- Cu2GaAlO4 in C2/m, (010) surface, 7.4 Å film: GGA-PBE mean distance to the nearest neighbour 1.865 Å, distance between the film's outermost nuclei 6.075 Å, shortest distance between two atoms 1.777 Å